DFT results

Compound  Symmetry  Theory  Remark  net spin moment [Bohr magnetons per atom]
La₁₆As₂O₁₆Te₃Se₂  C2/m, no. 12  r2SCAN+rVV10  -  0.00
RbGaSnTe₄  P4/nbm, no. 125  r2SCAN+rVV10  -  0.00
Zn₃ZrTi₂N₆  Pna2₁, no. 33  r2SCANh  -  0.00
Ti₄B₂N₃  P3̄m1, no. 164  r2SCAN meta-GGA  -  0.00
Dy6ReO12  R-3  r2SCAN meta-GGA  4f moments left out; the magnetic order is undecided  0.05
Li₅MgAg₅Sb₄  Pm, no. 6  r2SCAN meta-GGA  -  0.00
HgSiF₆  R3̄, no. 148  r2SCAN meta-GGA  -  0.00
Cu2ZrIn  Fm-3m  r2SCAN+rVV10  -  0.00
Ba3Si4C2  I4/mcm  r2SCAN+rVV10  -  0.00
YRuWO₆  Pna2₁, no. 33  r2SCAN meta-GGA  -  0.11
Mn₅GeO₁₂  Cmmm, no. 65  r2SCAN meta-GGA  -  0.00
AgNbO3  C2/m  r2SCAN meta-GGA  -  0.00
Ni₃MoO₆  R3, no. 146  r2SCAN+U  -  0.00
CaAlZr₆N₈  P3m1, no. 156  r2SCAN meta-GGA  -  0.00
SrTa2O6  P-31m  r2SCAN meta-GGA  -  0.00
CuTiO3  C2/m  r2SCAN+U  -  0.00
Na₆AlAs₃  P6₃/m, no. 176  r2SCAN meta-GGA  -  0.00
LaNb₇O₁₉  P321, no. 150  HSE06 hybrid DFT  -  0.00
SmNiGe₃  Cmmm, no. 65  r2SCAN meta-GGA  4f moments left out  0.00
Cs₂In₂As₃  C2/m, no. 12  r2SCAN meta-GGA  -  0.00
CrB₃  R3̄m, no. 166  r2SCAN meta-GGA  -  0.00
K₇Na₃Zn₄Ge₄S₁₇  P4̄3m, no. 215  HSE06 hybrid DFT  -  0.00
CdZnGe2As4  I-4  r2SCAN+rVV10  -  0.00
Sr₄PtAs₂  I4̄2d, no. 122  HSE06 hybrid DFT  -  0.00